Computed values

formula, case, theory, remark, result
amorphous indium-gallium oxide (2:1 In:Ga), "In atom (bonded to 5 O and 1 H; to 6 O without the defect; 2.05 Å from the defect) at interstitial H (charge -1; as H on metal; nearest metals In at 1.8 Å, In at 2.0 Å, In at 2.1 Å, Ga at 3.2 Å and In at 3.5 Å)", r2SCAN, "not checked against measurements; a learned potential made the glass; usually not the lowest form at this charge; without the cell's charged background, about 0.2 eV higher per unit of positive charge; with the core hole its sign may differ", initial-state contribution to the In 1s binding energy shift from the average over In atoms in the defect-free film -0.27 eV; initial-state In 1s core-level binding energy shift relative to the same atom in the defect-free structure -0.02 eV
a-InGaZnO (In:Ga:Zn = 1:3:2), "O atom (neighbours Ga at 1.93 Å (which has 3 O), Ga at 1.97 Å (4 O), Zn at 2.10 Å (5 O), In at 2.27 Å (5 O); 2.87 Å from the defect) at an O vacancy (charge 0; the missing O was bonded to 2 Ga and 1 Zn; nearest metals Ga at 1.5 Å, Ga at 1.5 Å, Zn at 2.0 Å, Ga at 2.9 Å and Zn at 3.5 Å)", HSE06 on r2SCAN geometries, such values missed their lab check; a learned potential made the glass, ¹⁷O quadrupole coupling C_Q (eQV_zz/h) 2.55 MHz; electric field gradient asymmetry parameter 0.14
clean Mo(110), "surface Mo atom (bonded to H and 10 Mo, and to Al of the adsorbate; level with the adsorbate-free surface's top heavy atom) beside intact adsorbed AlHMe2, areal coverage of 0.89 per square nanometer", RPBE ΔSCF on r2SCAN+rVV10 geometries, "its lab check passed, but had no case like this; partly dissociated, with a bond stretched by over 18%; at best metastable, as a reacted form is lower", Mo 3d5/2 core-level binding energy relative to EF (calibrated against one experimental peak) 227.60 eV; Mo 3d5/2 core-level shift with respect to the substrate line -0.30 eV
a-InGaZnO (In:Ga:Zn = 2:1:3), "O atom (bonded to 3 In and 1 Ga at 1.88 to 2.29 Å), undefected host, quenched structure no. 5", r2SCAN, "such values missed their lab check; a learned potential made the glass; the sign means little, as η is near 1", ¹⁷O quadrupole coupling C_Q (eQV_zz/h) -3.37 MHz; electric field gradient asymmetry parameter 0.96
polar orthorhombic (Pca21) ZrO2 with Nd on 6.25% of the cation sites and compensating vacancies on 1.56% of the O sites, "film orientation (111), biaxial strain 0%, one Zr30Nd2O63 SQS, switching path: uniform, via Pbcm, oxygen through the cation planes", LDA, not checked against measurements, "transition-state energy for polarization switching, relative to the initial polar state 127.8 meV per formula unit; total energy change on polarization reversal with the dopant configuration frozen 3.5 meV per formula unit; ferroelectric polarization Ps along c, half of the total reversal 2P_s 66.0 μC/cm²"
monoclinic Ga2O3, "calcium-silicon pair (CaGa–SiGa), charge +1, spin 1/2, on the Ga site with 4 O at a mean 1.84 Å and the Ga site with 6 O at a mean 2.00 Å, about C1 symmetry, nucleus: O with 3 Ga at 1.86 to 1.97 Å, 2.71 Å from the atom with the most spin", HSE06, -, ¹⁷O A_iso -10.9 MHz; electron–nuclear dipolar coupling constant T for ¹⁷O (A∥ = A_iso + 2T) -9.04 MHz; CQ(¹⁷O) 6.87 MHz; asymmetry parameter η 0.03; net spin within the atom's Voronoi cell 0.049 electrons; PAW-sphere s spin population of the atom 0.002 electrons
single adatom of W on Cu(111) with one quarter of its top-layer sites taken by Ru, -, r2SCAN+rVV10, "this method missed its lab check on metal adatoms; the adatom is metastable, as it's lower once it enters or rearranges the surface; the slab's magnetism may be an artefact; the added element's arrangement is assumed", ΔE_ads from the free atom (negative = exothermic) -4.938 eV
"layered hexagonal AlN co-doped with 16.7 cat% Ca and 16.7 cat% Zr, held flat", "wz (0001) in-plane lattice, ε∥ = 0%, 1 SQS, Al32Ca8Zr8N48", r2SCAN+rVV10, not checked against measurements, a-axis length 3.306 angstrom; lattice constant c 4.676 angstrom